Calculated properties

Q: What does transition-state theory on HSE06-D3(BJ)//r²SCAN+rVV10 give for the reaction GeH3Cl(g) → GeH3* + Cl* (dissociative adsorption) at two bonded surface atoms (bare Si and bare Si) on H-terminated Si(110) except at the reaction site (1.25 nm² cell) (remark: r2SCAN+rVV10 missed its lab check on barriers)?
A: The log₁₀ of the rate of crossing the barrier from the gas, per free site, in s⁻¹, at p = 1 Torr and T = 600 °C is 4.4, the log₁₀ of the rate of crossing the barrier from the gas, per free site, in s⁻¹, at p = 1 Torr and T = 800 °C is 3.9, the log₁₀ of the rate of crossing the barrier from the gas, per free site, in s⁻¹, at p = 1 Torr and T = 1000 °C is 3.6, the log10 of the rate coefficient in s⁻¹ for crossing the barrier out of the adsorbed state at 400 °C is 11.7, the log10 of the rate coefficient in s⁻¹ for crossing the barrier out of the adsorbed state at 600 °C is 11.9 and the log10 of the rate coefficient in s⁻¹ for crossing the barrier out of the adsorbed state at 800 °C is 11.9.

Task: estimate the transition-state theory on HSE06-D3(BJ)//r²SCAN+rVV10 with a ωB97M-V cluster correction result for the etch step (*O)3Si(CH3) + H2O(g) → (*O)2Si(CH3)(OH) + *OH (H2O breaking the Si-O back bond) on non-crystalline SiO₂ carrying 4.1 Si-CH₃ moieties per nm² (at the Si that starts bonded to O at 1.61, O at 1.64, O at 1.66 and C at 1.84 Å, whose 1.66 Å bond breaks, 1.45 nm² cell) (remark: r2SCAN+rVV10 missed its lab check on barriers; may include the release of crowding strain; one patch of a glass that a learned potential made; one site of one small amorphous model).
Answer: base-10 logarithm of the reaction rate in s⁻¹ per unoccupied site, starting from the gaseous reactant at 1 Torr and 25 °C -18.9, base-10 logarithm of the reaction rate in s⁻¹ per unoccupied site, starting from the gaseous reactant at 1 Torr and 250 °C -9.7, base-10 logarithm of the reaction rate in s⁻¹ per unoccupied site, starting from the gaseous reactant at 1 Torr and 600 °C -4.7, common logarithm of the rate coefficient in s⁻¹ for crossing the barrier from the adsorbed state at 25 °C -15.3, common logarithm of the rate coefficient in s⁻¹ for crossing the barrier from the adsorbed state at 250 °C -3.8 and common logarithm of the rate coefficient in s⁻¹ for crossing the barrier from the adsorbed state at 600 °C 2.3